ωB97M-V//r2SCAN+rVV10 run on OH-terminated amorphous TiO2 (4.1 OH nm⁻²), HfCl4 adsorbed on a full inhibitor layer of ethanol (bound by EtOH + OH* → C2H5O* + H2O; 4.1 per nm²), less one molecule per cell,, 1.46 nm² cell (remark: not checked against measurements; includes a rearrangement of the surface; one patch of a glass that a learned potential made) finished: molecular adsorption energy, E(surface + molecule) − E(surface) − E(molecule) = -2.21 eV
r2SCAN+rVV10 run on 8-formula-unit cell of α-PbO2-phase TiO2 containing 2 In and 2 Sb in place of Ti atoms, lowest arrangement found, stress-free (remark: this method missed its lab check; these methods wrongly put other TiO2 phases below rutile; the α-PbO2-type cell's phonons weren't tested) finished: total-energy difference (this phase minus rutile) = -63.4 meV per formula unit
DFT-LDA run on Sc-doped wurtzite AlN with Sc on 8.33% of cation sites, (0001) film at -2% biaxial strain, one quasi-random Al44Sc4N48 cell, uniform polarization reversal through the layered hexagonal structure (remark: the same calculation in r2SCAN+rVV10 missed its lab check; real films switch at far lower fields) finished: intrinsic switching field from the maximum slope of the energy path, forward = 42.3 MV/cm, intrinsic coercive field from the maximum slope of the switching path, backward = 42.5 MV/cm
ωB97M-V//PBE0-D3(BJ) run on gas-phase reaction Ru(EtCp)(dmpd) + H2 → Ru(dmpd)H + EtCpH, dmpd: 2,4-dimethylpentadienyl (remark: not checked against measurements; the saddle lies below the separated products; oxidative addition wasn't searched) finished: single-step enthalpy barrier at 298 K from separated reactants = 202.1 kJ mol⁻¹, ΔG^‡ at 298 K, 1 bar for one step, referenced to isolated reactants = 236 kJ mol⁻¹, ΔG^‡ at 500 K, 1 bar for one step, referenced to isolated reactants = 261 kJ mol⁻¹, ΔG^‡ at 700 K, 1 bar for one step, referenced to isolated reactants = 286 kJ mol⁻¹
CCSD(T)//ωB97X-D3(BJ) run on ligand redistribution MoF6(g) + SiCl4(g) → MoClF5(g) + SiCl3F(g) (remark: not checked against measurements) finished: molar reaction enthalpy Δ_rH at T = 298 K = -29.7 kJ mol⁻¹
r2SCAN ΔSCF run on non-crystalline In–Ga–Zn oxide with [In]:[Ga]:[Zn] = 10:1:1, In atom (with a share of the trapped electrons; neighbours O at 2.10, 2.19, 2.30, 2.37 and 2.59 Å; nearest metal In at 2.90 Å; 1.7 Å from the defect) at an O vacancy (charge 0; the missing O was bonded to 2 In and 1 Ga; nearest metals In at 1.7 Å, In at 1.8 Å, Ga at 2.2 Å, In at 3.6 Å and Zn at 3.8 Å) (remark: not checked against measurements; a learned potential made the glass; it may ionize in a larger cell) finished: ΔBE(In 3d) relative to the In mean in the defect-free film = -0.60 eV
harmonic transition-state theory on optB88-vdW//rev-vdW-DF2 run on the reaction Co(PF2)(PF3)* → Co(PF3)* + PF2* on Al/Co-terminated CoAl(110) (remark: the same calculation in rev-vdW-DF2 missed its lab check on barriers; an earlier saddle may be higher) finished: log10 k_fwd (s⁻¹) at 200 °C = 5.5, log10 k_fwd (s⁻¹) at 300 °C = 6.8, log10 k_fwd (s⁻¹) at 400 °C = 7.7, log₁₀(k_−1/s⁻¹), reverse step, per site with θ = 1 for each reacting adsorbate, T = 300 °C = 7.1
r2SCAN+rVV10 run on Gd-doped wurtzite GaN with Gd on 16.7% of cation sites, (0001) film at +3% biaxial strain, one quasi-random Ga40Gd8N48 cell, single domain (remark: not checked against measurements) finished: elastic stiffness coefficient c11 (Voigt notation) = 249 GPa, elastic stiffness coefficient c12 (Voigt notation) = 100 GPa, elastic stiffness coefficient c13 (Voigt notation) = 97 GPa, elastic stiffness coefficient c33 (Voigt notation) = 255 GPa, elastic stiffness coefficient c44 (Voigt notation) = 83 GPa
rev-vdW-DF2 with HSE06 band edges run on alpha-quartz germanium dioxide, In dopant on a Ge site, with the pure elements as reservoirs (remark: not converged with the cell's size; not checked against measurements) finished: defect formation energy with E_F halfway between the VBM and CBM = 2.48 eV, most stable charge state with the Fermi level at midgap = -1 e
transition-state theory on HSE06-D3(BJ)//r2SCAN+rVV10 run on amorphous Si3N4 with 4.3 NH2 and 4.3 NH per nm², reaction [CH3O3S]* + Mo(CO)6 → [CH3O3S]Mo(CO)5* + CO at a full inhibitor layer of methanesulfonic acid (bound by MeSO3H + NH2* → CH3SO3* + NH3; 3.4 per nm²), less one molecule per cell,, 1.16 nm² cell, gas at 10 Pa (remark: not checked against measurements; its edge-sharing tetrahedra may be unusually reactive; one patch of a glass that a learned potential made; the slab has a lower form; with estimated vibrations) finished: log10(r_net / s⁻¹) per site at 150 °C, competing reactions neglected = -11.1, log10(r_net / s⁻¹) per site at 250 °C, competing reactions neglected = -9.0, log10(r_net / s⁻¹) per site at 350 °C, competing reactions neglected = -7.5
harmonic transition-state theory on rev-vdW-DF2 run on reaction Mo(CH2CHCH2)Cp(CO)2* → MoCp(CO)2* + CH2CHCH2* on Mo(110) precovered with 1.7 (Cp) per nm², 1.75 nm² cell (remark: this method missed its lab check on clean surfaces' barriers; no saddle, as the path falls straight to the products; may be too fast, as any rise to the separated fragments isn't counted) finished: log10 of the reactive sticking probability at 300 °C, assuming no blocking by the layer = 0.0
HISS run on interstitial hydrogen in amorphous indium zinc oxide (In:Zn = 2:1), 168-atom sample no. 1, Fermi level at the conduction band minimum, against ½H2 (remark: a learned potential made the glass; not checked against measurements; includes a lasting rearrangement of the glass) finished: minimum formation energy across sites in the -1 charge state (O–H configuration with two electrons trapped nearby) = -0.55 eV
HSE06 at r2SCAN's lattice run on α-quartz silica, complex formed by a C dopant on a Si site and a N dopant on an O site, charge -1, C1 symmetry, local vibrational mode: the 3rd highest of 4, in a phonon gap (remark: its lab check passed, but had no case like this; the structure may be metastable in r2SCAN) finished: harmonic wavenumber ν̃ = 991 cm^-1
rev-vdW-DF2 with HSE06 band edges run on zeta-niobium pentoxide, Sb dopant on a Nb site, with the pure elements as reservoirs (remark: not checked against measurements) finished: defect formation energy with E_F halfway between the VBM and CBM = 5.14 eV, most stable charge state with the Fermi level at midgap = 0.00 e
harmonic transition-state theory on RPBE//rev-vdW-DF2 run on Ti(NH)F(a) → TiNF(a) + H(a) on TiN(100)-N/Ti (remark: the barrier may be too low, as DFT didn't follow the whole path) finished: log10 k_fwd (s⁻¹) at 200 °C = 2.7, log10 k_fwd (s⁻¹) at 300 °C = 4.5, log10 k_fwd (s⁻¹) at 400 °C = 5.7, log₁₀(k_−1/s⁻¹), reverse step, per site with θ = 1 for each reacting adsorbate, T = 300 °C = 12.1
HSE06 hybrid DFT run on MgO (space group Fm-3m), N on O's site next to a vacancy of Mg, charge -2, spin 1/2, about C4v symmetry, nucleus: O with 6 Mg at 2.07 to 2.13 Å, 3.01 Å from the atom with the most spin, mean of 4 alike finished: ¹⁷O principal hyperfine coupling constant (smallest in magnitude) = 1.51 MHz, oxygen-17 hyperfine interaction tensor eigenvalue with the middle absolute value = 1.92 MHz, largest-magnitude principal value of the ¹⁷O hyperfine tensor = 2.03 MHz, core spin-polarisation contribution to A_iso(¹⁷O) = -0.12 MHz
r2SCAN+rVV10 run on wurtzite-type AlN with beryllium substituted on 12.5% and tin on 12.5% of the cation sites, stress-free, one quasi-random Al36Be6Sn6N48 cell (remark: this method missed its lab check) finished: electromechanical coupling factor kt² = 6.9 %
optB88-vdW//rev-vdW-DF2 run on Al(C2H5)2(dmap) adsorbed on Al/Ni-terminated NiAl(110), dmap: 1-dimethylamino-2-propoxide (remark: the same calculation in rev-vdW-DF2 missed its lab check) finished: E_ad (negative = bound) = -1.85 eV, formation energy with Al(s), CH4(g), H2O(g), NH3(g) and H2(g) as reference species = 3.61 eV
optB88-vdW//r2SCAN+rVV10 run on a-MoO3 with 4.1 OH/nm² (Mo native oxide model), inhibitor layer of butanal (bound by butanal → C4H8O*), 1.46 nm² cell (remark: r2SCAN+rVV10 missed its lab check on layers' densities and losses; one patch of a glass that a learned potential made; some protons have moved; this layer may not form) finished: saturation density of molecules, until sites are exhausted or further molecules bind over 0.5 eV more weakly than the first = 4.8 molecules per nm²
rev-vdW-DF2 run on Nb_Mo–H_ad defect pair in a free-standing trigonal-prismatic (2H) MoS2 monolayer (remark: the same atoms are lower as another defect; not checked against measurements) finished: pair binding energy (> 0 is attractive) for neutral pair from neutral constituents = 1.51 eV
rev-vdW-DF2 run on subsurface Cl_i in Rh(100), 1.7 Cl atoms/nm², most stable site 2.15 to 4.3 Å deep (remark: a host atom moved far off its site) finished: z(Cl) − z(top atoms of clean surface) = -2.57 angstrom, shortest Cl–Rh distance = 2.18 angstrom, Bader effective charge of Cl = -0.33 e
LAK on r2SCAN+rVV10 geometries run on 2H-phase MoS2 (P63/mmc) with 2% Nb-for-Mo substitution (dopant concentration 3.7×10²⁰ cm⁻³), bulk layered crystal, periodic array of neutral dopants, at the undoped r2SCAN+rVV10 lattice, no spin-orbit coupling (remark: not checked against measurements) finished: distance of E_F below the VB edge = 0.225 eV, Fermi level position below the conduction band minimum = 1.279 eV
ωB97M-V//ωB97X-D3(BJ) run on the gas-phase dissociation FeI2(CO)2⁺ (rearranged) → FeI(CO)2 + I⁺ (remark: not checked against measurements; includes a large, rough spin-orbit shift; spin-contaminated) finished: 0 K dissociation energy = 3.73 eV
B2GP-PLYP-D3(BJ)//ωB97X-D3(BJ) run on gas-phase EI fragmentation pathway BCl2(O2CH) + e⁻ → BCl(O2CH) + Cl⁺ + 2e⁻ (remark: not checked against measurements) finished: thermodynamic threshold (T = 0 K) = 17.26 eV